Relaxed structures from a DFT study of the Al vacancy at the perfect basal screw dislocation in AlN (P63mc)

They can include metastable forms and reference structures, such as a clean host or a free molecule. Learned potentials proposed many of the starting structures, and made any amorphous part.

The defect in the dipole's cell (Al287N288, charge +2, net moment 1 μB), relaxed in r2SCAN:
575
Lattice="16.2484 -14.9327 1.5532 16.1962 14.9327 -1.5536 0 0 12.4276" pbc="T T T"
N 22.729 7.192 -0.71
Al 10.132 7.768 -0.591
Al 20.928 7.776 -0.488
N 20.939 9.666 -0.468
Al 11.935 10.241 -0.454
Al 11.946 5.287 -0.374
N 11.93 7.185 -0.432
N 17.341 7.169 -0.359
Al 15.541 7.765 -0.354
N 15.542 9.66 -0.365
Al 17.333 10.255 -0.363
N 15.563 4.683 -0.256
N 20.956 4.709 -0.347
Al 17.35 5.274 -0.262
N 17.327 12.149 -0.301
Al 15.535 12.737 -0.28
N 11.928 2.197 -0.146
Al 15.558 2.786 -0.089
Al 20.98 2.836 -0.117
N 17.376 2.196 -0.041
N 15.57 -0.29 0.148
Al 17.358 0.295 0.148
N 25.645 2.054 0.108
Al 29.081 2.787 0.104
Al 11.954 0.297 0.171
N 3.773 2.205 0.17
N 17.351 -2.776 0.32
Al 15.555 -2.191 0.283
N 21.01 -0.253 0.264
N 11.959 -2.788 0.358
Al 20.969 -2.176 0.43
N 10.195 -0.298 0.352
Al 22.794 0.389 0.419
Al 10.173 -2.18 0.494
Al 7.444 2.797 0.514
Al 25.506 5.312 0.498
N 10.162 -5.258 0.597
N 7.441 4.693 0.582
Al 22.762 -4.663 0.656
N 22.762 -2.741 0.654
Al 23.648 7.785 0.822
N 26.381 -5.257 0.937
Al 6.535 -4.662 0.906
N 6.523 -2.769 0.943
N 23.67 4.935 0.88
N 9.214 7.179 0.944
Al 26.39 -2.209 1.033
Al 9.226 5.277 0.958
N 20.036 7.169 1.096
Al 12.841 7.767 1.127
N 12.842 9.663 1.107
Al 20.027 10.264 1.101
N 28.175 -2.792 1.181
Al 4.733 -2.19 1.156
N 26.384 -0.304 1.156
N 9.177 2.196 1.243
N 12.855 4.692 1.205
Al 20.045 5.28 1.219
N 14.637 7.177 1.198
Al 18.233 7.769 1.182
N 18.238 9.661 1.182
Al 14.637 10.249 1.186
Al 6.479 0.335 1.29
Al 28.172 0.283 1.345
N 18.271 4.674 1.308
Al 14.644 5.28 1.272
N 14.629 12.147 1.257
Al 18.228 12.744 1.258
N 4.719 -0.297 1.357
N 31.775 -0.298 1.407
Al 1.12 0.302 1.438
Al 12.842 2.796 1.391
N 14.631 2.195 1.463
Al 18.28 2.777 1.498
N 14.66 -12.744 1.627
N 20.166 2.196 1.558
N 28.138 2.19 1.629
Al 18.243 -12.133 1.676
N 12.872 -0.296 1.737
N 18.28 -0.286 1.726
Al 14.65 0.296 1.678
Al 26.369 2.831 1.73
N 18.254 -10.234 1.822
Al 14.672 -9.651 1.815
N 14.654 -2.784 1.846
Al 20.077 0.284 1.792
Al 4.682 2.813 1.766
N 12.876 -10.251 1.855
Al 20.047 -9.637 1.921
N 14.653 -7.757 1.895
Al 18.25 -7.162 1.927
N 18.255 -5.265 1.929
Al 14.656 -4.678 1.913
Al 12.863 -2.189 1.885
Al 18.253 -2.196 1.866
Al 9.22 0.285 1.898
N 6.435 2.184 1.931
N 20.046 -7.741 2.019
Al 12.866 -7.158 1.954
N 12.861 -5.27 1.982
Al 20.049 -4.682 2.011
N 20.048 -2.779 1.968
N 26.383 4.697 2.01
N 9.25 -7.736 2.117
N 9.236 -2.766 2.09
Al 6.504 5.275 2.124
Al 23.669 -7.167 2.245
N 23.673 -5.257 2.226
Al 9.249 -4.658 2.168
Al 23.655 -2.148 2.225
N 23.641 -0.148 2.15
N 7.456 -5.258 2.433
N 22.729 7.194 2.411
Al 25.462 -4.67 2.473
Al 7.453 -2.175 2.485
Al 22.711 5.321 2.5
Al 10.134 7.763 2.51
N 25.438 -2.746 2.552
N 10.159 4.691 2.559
Al 20.926 7.79 2.62
N 20.94 9.673 2.638
N 3.824 -2.779 2.711
N 7.499 -0.286 2.698
Al 25.442 0.302 2.711
Al 11.946 5.286 2.73
N 11.931 7.183 2.672
N 17.332 7.174 2.741
Al 15.534 7.768 2.749
N 15.539 9.662 2.739
Al 11.934 10.246 2.65
Al 17.331 10.256 2.741
Al 29.086 -2.2 2.759
Al 10.154 2.804 2.785
N 20.98 4.649 2.803
N 15.544 4.686 2.843
Al 17.328 5.281 2.834
N 17.327 12.15 2.803
Al 15.534 12.738 2.824
N 29.078 -0.299 2.889
N 2.025 -0.292 2.966
Al 3.807 0.316 2.959
Al 30.87 0.291 2.973
N 11.929 2.197 2.957
N 17.311 2.188 3.03
Al 15.521 2.789 2.998
N 17.342 -12.734 3.204
Al 15.559 -12.144 3.201
N 15.553 -0.298 3.249
Al 17.336 0.287 3.248
Al 20.863 2.77 3.22
Al 29.061 2.788 3.212
Al 11.954 0.296 3.274
N 3.773 2.206 3.276
N 25.476 2.198 3.253
N 15.56 -10.246 3.356
Al 11.99 -9.642 3.434
Al 17.354 -9.648 3.383
N 17.344 -2.789 3.417
Al 15.55 -2.197 3.387
N 20.921 -0.337 3.411
N 20.955 -10.221 3.474
N 11.955 -7.752 3.513
N 17.346 -7.753 3.468
Al 15.554 -7.165 3.453
N 15.552 -5.272 3.466
Al 11.962 -4.674 3.544
Al 17.346 -4.686 3.473
N 11.96 -2.788 3.463
Al 20.923 -2.234 3.547
N 10.195 -0.299 3.458
Al 20.956 -7.167 3.592
N 20.96 -5.262 3.584
Al 10.173 -2.181 3.601
Al 7.444 2.798 3.621
Al 25.511 5.339 3.62
Al 10.173 -7.135 3.661
N 10.162 -5.254 3.703
Al 22.698 0.152 3.748
N 7.441 4.694 3.689
N 22.751 -7.755 3.771
Al 22.752 -4.679 3.754
N 22.738 -2.761 3.756
Al 23.966 2.939 3.89
Al 23.654 7.784 3.946
N 26.384 -5.265 4.034
Al 6.537 -4.658 4.015
N 23.716 4.729 3.971
N 6.524 -2.767 4.051
Al 26.384 -2.192 4.149
Al 9.227 5.276 4.065
N 9.216 7.179 4.05
N 20.022 7.179 4.189
Al 12.839 7.766 4.232
N 12.841 9.662 4.21
Al 20.026 10.263 4.21
N 28.173 -2.786 4.286
Al 4.733 -2.189 4.264
N 26.382 -0.288 4.271
N 22.5 1.988 4.263
N 12.85 4.69 4.312
Al 19.999 5.301 4.32
N 14.636 7.178 4.305
Al 18.221 7.774 4.286
N 18.235 9.664 4.287
Al 14.637 10.249 4.292
Al 6.48 0.335 4.397
N 9.179 2.197 4.35
N 18.219 4.691 4.404
Al 14.638 5.282 4.379
N 14.633 12.145 4.362
Al 18.229 12.743 4.364
N 4.72 -0.296 4.464
N 31.775 -0.296 4.509
Al 1.12 0.302 4.543
Al 28.173 0.274 4.46
Al 12.834 2.795 4.498
N 14.622 2.196 4.572
N 19.834 2.155 4.644
Al 18.113 2.795 4.595
N 14.645 -12.741 4.731
Al 18.242 -12.133 4.782
N 12.865 -0.297 4.844
N 18.202 -0.327 4.841
Al 14.642 0.293 4.784
N 28.162 2.177 4.757
N 18.253 -10.234 4.93
Al 14.667 -9.653 4.925
Al 19.967 0.26 4.902
Al 4.683 2.813 4.873
Al 26.427 2.789 4.905
N 12.867 -10.251 4.966
Al 20.046 -9.639 5.028
N 14.651 -7.759 5.004
Al 18.244 -7.17 5.035
N 18.241 -5.275 5.037
Al 14.653 -4.682 5.02
N 14.652 -2.789 4.953
Al 12.861 -2.19 4.992
Al 18.224 -2.22 4.98
Al 9.22 0.285 5.004
N 6.436 2.184 5.038
N 20.043 -7.744 5.126
Al 12.864 -7.16 5.064
N 12.858 -5.272 5.091
Al 20.036 -4.707 5.124
N 20.019 -2.814 5.089
N 26.382 4.674 5.133
N 9.256 -7.727 5.228
N 9.236 -2.769 5.198
Al 6.505 5.273 5.232
N 23.674 -5.261 5.331
Al 9.25 -4.662 5.278
N 23.712 -0.401 5.263
Al 23.668 -7.172 5.35
Al 23.682 -2.277 5.353
N 7.455 -5.26 5.543
N 22.725 7.152 5.51
Al 25.48 -4.703 5.583
Al 7.454 -2.175 5.593
Al 22.706 5.264 5.586
Al 10.137 7.753 5.622
N 25.474 -2.803 5.667
N 10.159 4.69 5.667
Al 20.931 7.775 5.723
N 20.941 9.664 5.742
N 3.824 -2.78 5.818
N 7.499 -0.285 5.805
Al 25.425 0.238 5.846
Al 11.946 5.283 5.839
N 11.935 7.179 5.78
N 15.538 9.662 5.846
Al 11.939 10.236 5.759
Al 17.331 10.256 5.849
Al 29.09 -2.206 5.866
N 22.413 2.024 5.873
Al 10.153 2.804 5.894
N 20.918 4.675 5.858
Al 17.316 5.291 5.949
N 17.329 7.181 5.852
Al 15.531 7.769 5.858
N 17.329 12.149 5.91
Al 15.538 12.735 5.931
N 29.088 -0.307 5.997
N 15.533 4.688 5.954
N 2.026 -0.293 6.071
Al 3.808 0.316 6.065
Al 30.876 0.288 6.08
N 11.928 2.197 6.069
Al 15.491 2.791 6.126
Al 20.728 2.796 6.115
N 17.263 2.186 6.174
N 17.34 -12.734 6.309
Al 15.555 -12.145 6.306
Al 29.076 2.787 6.328
N 15.529 -0.305 6.364
Al 11.953 0.296 6.383
Al 17.304 0.284 6.364
N 3.775 2.205 6.382
N 25.33 2.183 6.373
N 15.558 -10.247 6.463
Al 17.353 -9.65 6.491
N 17.331 -2.797 6.538
Al 15.539 -2.2 6.499
N 20.892 -0.37 6.493
N 20.956 -10.221 6.582
Al 11.985 -9.645 6.552
N 11.953 -7.755 6.623
N 17.345 -7.755 6.579
Al 15.552 -7.167 6.562
N 15.547 -5.275 6.576
Al 17.341 -4.691 6.586
N 11.958 -2.79 6.572
N 10.194 -0.299 6.566
Al 20.952 -7.175 6.702
N 20.952 -5.276 6.696
Al 11.96 -4.677 6.653
Al 20.918 -2.261 6.652
Al 10.172 -2.182 6.709
Al 22.662 0.159 6.661
Al 7.444 2.797 6.729
Al 25.447 5.278 6.74
Al 10.168 -7.147 6.779
N 10.161 -5.261 6.816
N 7.441 4.694 6.797
N 22.752 -7.756 6.879
Al 22.747 -4.71 6.873
N 22.726 -2.811 6.876
Al 23.642 7.771 7.041
N 26.391 -5.282 7.15
Al 6.534 -4.659 7.123
Al 23.633 2.766 7.128
N 23.651 4.647 7.095
N 6.523 -2.768 7.158
Al 9.228 5.273 7.176
N 9.218 7.174 7.162
Al 26.4 -2.214 7.254
N 20.025 7.181 7.296
Al 12.841 7.762 7.341
N 12.845 9.656 7.32
Al 20.028 10.258 7.316
N 28.185 -2.799 7.395
Al 4.732 -2.19 7.371
N 26.409 -0.309 7.374
N 12.85 4.69 7.424
Al 20.008 5.3 7.417
N 14.638 7.177 7.416
Al 18.226 7.775 7.395
N 18.235 9.665 7.395
Al 14.639 10.246 7.401
Al 6.48 0.334 7.505
N 9.179 2.198 7.459
N 18.228 4.686 7.507
Al 14.638 5.282 7.494
N 14.64 12.142 7.47
Al 18.229 12.741 7.472
N 4.719 -0.296 7.571
N 31.783 -0.3 7.614
Al 1.125 0.3 7.649
Al 28.183 0.275 7.561
Al 12.831 2.796 7.616
N 14.615 2.195 7.7
N 19.935 2.173 7.704
Al 18.165 2.788 7.697
N 14.655 -12.744 7.842
N 28.134 2.183 7.847
Al 18.245 -12.133 7.888
N 18.216 -0.313 7.942
Al 14.636 0.294 7.901
N 18.254 -10.235 8.037
Al 14.668 -9.652 8.033
N 12.861 -0.298 7.957
Al 19.988 0.273 7.984
Al 4.683 2.812 7.981
Al 26.366 2.796 7.978
N 12.872 -10.253 8.076
Al 20.046 -9.64 8.137
N 14.652 -7.758 8.113
Al 18.246 -7.168 8.144
N 18.244 -5.273 8.148
Al 14.652 -4.682 8.13
N 14.648 -2.788 8.068
Al 12.857 -2.192 8.102
Al 18.229 -2.212 8.086
Al 9.22 0.285 8.113
N 6.436 2.183 8.145
N 20.043 -7.746 8.239
Al 12.863 -7.161 8.172
N 12.858 -5.273 8.199
Al 20.038 -4.7 8.239
N 20.022 -2.805 8.209
N 26.372 4.676 8.24
N 9.236 -7.764 8.333
N 9.235 -2.77 8.306
N 23.716 -0.345 8.261
Al 6.505 5.273 8.341
N 23.677 -5.273 8.445
Al 9.246 -4.663 8.384
Al 23.679 -2.244 8.428
Al 23.671 -7.179 8.463
N 7.453 -5.268 8.645
N 22.731 7.161 8.616
Al 25.476 -4.704 8.686
Al 7.453 -2.175 8.7
Al 22.723 5.269 8.68
Al 10.136 7.759 8.732
N 25.467 -2.801 8.764
N 10.16 4.69 8.778
Al 20.936 7.771 8.83
N 3.825 -2.783 8.924
N 7.499 -0.286 8.912
Al 25.456 0.247 8.926
N 22.651 2.146 8.885
N 11.934 7.181 8.89
N 20.942 9.663 8.851
Al 11.942 10.233 8.867
Al 29.099 -2.21 8.97
Al 10.153 2.804 9.005
N 20.939 4.693 8.96
Al 11.947 5.284 8.95
N 17.335 7.175 8.96
Al 15.537 7.767 8.967
N 15.54 9.66 8.956
Al 17.332 10.255 8.958
N 17.328 12.149 9.019
Al 15.536 12.735 9.04
N 29.103 -0.31 9.094
N 15.547 4.685 9.063
Al 17.331 5.283 9.057
N 2.026 -0.295 9.18
Al 3.808 0.315 9.173
Al 30.887 0.289 9.182
N 11.928 2.198 9.183
Al 15.525 2.788 9.235
Al 20.903 2.797 9.155
N 17.318 2.19 9.285
N 17.349 -12.735 9.415
Al 15.569 -12.143 9.409
Al 29.09 2.789 9.406
N 15.548 -0.297 9.473
Al 11.953 0.297 9.495
Al 17.33 0.289 9.474
N 3.775 2.204 9.491
N 25.418 2.178 9.516
N 15.564 -10.246 9.569
Al 17.356 -9.646 9.599
N 17.341 -2.784 9.65
Al 15.546 -2.195 9.607
N 20.941 -0.31 9.571
Al 22.7 0.293 9.649
N 20.956 -10.222 9.69
Al 11.972 -9.647 9.651
N 11.949 -7.755 9.727
N 17.347 -7.751 9.689
Al 15.555 -7.164 9.669
N 15.552 -5.27 9.684
Al 17.346 -4.681 9.695
N 11.957 -2.791 9.681
Al 20.946 -2.216 9.749
N 10.194 -0.299 9.675
Al 20.956 -7.167 9.811
N 20.961 -5.265 9.806
Al 11.957 -4.679 9.759
Al 10.172 -2.181 9.816
Al 7.443 2.797 9.837
Al 25.462 5.295 9.842
Al 10.16 -7.156 9.873
N 10.158 -5.266 9.918
N 7.441 4.693 9.904
N 22.752 -7.757 9.99
Al 22.756 -4.688 9.976
N 22.744 -2.78 9.97
Al 23.651 7.781 10.138
Al 6.535 -4.662 10.226
Al 23.728 2.82 10.235
N 23.679 4.695 10.209
N 26.389 -5.271 10.26
N 6.523 -2.769 10.263
Al 26.408 -2.228 10.343
Al 9.226 5.277 10.282
N 9.216 7.18 10.269
N 26.434 -0.337 10.447
N 20.03 7.177 10.407
N 12.844 9.658 10.431
Al 20.028 10.258 10.422
N 28.192 -2.804 10.5
Al 4.732 -2.192 10.478
N 12.858 4.691 10.532
Al 20.022 5.29 10.516
N 14.641 7.175 10.524
Al 12.843 7.763 10.45
Al 18.231 7.771 10.502
N 18.236 9.662 10.503
Al 14.639 10.246 10.51
Al 6.479 0.333 10.612
N 9.177 2.196 10.567
N 18.25 4.682 10.617
Al 14.649 5.279 10.602
N 14.634 12.143 10.58
Al 18.229 12.742 10.58
N 4.719 -0.298 10.679
N 31.778 -0.298 10.726
Al 28.205 0.267 10.656
Al 12.845 2.796 10.722
Al 1.123 0.3 10.759
N 14.639 2.198 10.807
N 20.065 2.198 10.805
Al 18.247 2.786 10.798
N 14.666 -12.743 10.937
N 28.212 2.17 10.938
Al 18.245 -12.133 10.996
N 18.266 -0.292 11.047
Al 14.649 0.298 11.008
Al 26.477 2.79 11.007
N 18.256 -10.235 11.144
Al 14.67 -9.65 11.136
N 12.871 -0.295 11.063
Al 20.052 0.298 11.091
Al 4.682 2.812 11.088
N 12.873 -10.251 11.173
Al 20.047 -9.637 11.244
N 14.652 -7.756 11.218
Al 14.654 -4.678 11.236
N 14.653 -2.784 11.174
Al 12.861 -2.19 11.208
Al 18.251 -2.195 11.19
Al 9.219 0.285 11.22
N 20.046 -7.742 11.345
Al 12.863 -7.16 11.274
Al 18.252 -7.159 11.251
N 12.859 -5.272 11.305
N 18.257 -5.26 11.254
Al 20.052 -4.675 11.343
N 20.051 -2.768 11.312
N 6.435 2.183 11.253
N 26.389 4.664 11.336
N 9.246 -7.752 11.442
N 9.236 -2.769 11.412
N 23.71 -0.268 11.362
Al 6.505 5.276 11.446
Al 9.248 -4.662 11.487
Al 23.668 -2.192 11.524
Al 23.67 -7.167 11.57
N 23.676 -5.257 11.552
Al 22.713 5.304 11.742
N 7.456 -5.261 11.751
Al 25.47 -4.682 11.792
Al 7.453 -2.177 11.807
N 25.459 -2.767 11.865
N 10.16 4.691 11.881
N 3.824 -2.783 12.032
N 7.499 -0.287 12.02
Al 25.478 0.21 11.968
N 22.788 2.227 11.989
Al 29.092 -2.209 12.081
Al 10.154 2.804 12.108
N 29.086 -0.308 12.214
N 2.025 -0.294 12.288
Al 3.807 0.316 12.28
Al 30.876 0.289 12.295
N 17.345 -12.735 12.523
Al 15.561 -12.144 12.519
N 15.562 -10.246 12.674
Al 17.356 -9.646 12.703
N 20.957 -10.222 12.796
Al 11.99 -9.643 12.755
N 11.953 -7.754 12.834
N 17.348 -7.75 12.791
Al 15.556 -7.162 12.774
N 15.556 -5.267 12.788
Al 17.35 -4.675 12.798
Al 20.96 -7.16 12.915
N 20.971 -5.255 12.907
Al 11.961 -4.675 12.865
Al 10.169 -7.141 12.971
N 22.752 -7.755 13.095
